First-principles data

Crystal	Space group	System	Method	Result
Sr-Cu-In compound Sr3Cu2In4	C2/m	-	DFT (PBEsol)	volume 26 Å³ per atom
NiAgCu2	R3m	(11-20) surface, 3.9 Å film	r2SCAN meta-GGA	net magnetic moment 0.2 μB per atom
ordered Zn0.2Hg0.8Se0.2Te0.8	P1	-	Stillinger-Weber (force field)	bulk modulus 46 GPa
francium rubidium selenide FrRb3Se2	P-4m2	neutral V_Rb (site 3 of 3), 24-atom cell	HSE12	calculated widest gap near the Fermi level 2.232 eV; calculated gap between filled and empty levels 0.058 eV; net spin moment of the cell 1 μB; largest spin moment on one atom 0.210 μB